DFT results

DFT-r2SCAN run on PbS3Ti [Pnma, No. 62] finished: calculated density = 5.28 g/cm3, energy relative to competing phases = 14 meV/atom, E_coh per atom = 4.42 eV per atom; vs lab value: PbS3Ti (tetragonal): density 5.74 g/cm³ (calculated from X-ray cell)